1. Li2SrNb2Se7 [I4/mmm]: GGA-PBEsol average DOS within approximately ±0.4 eV of the Fermi level 0.359 states/eV per atom
2. half-Heusler LiAuSb: r2SCAN+D3(BJ) theoretical band gap 0.00 eV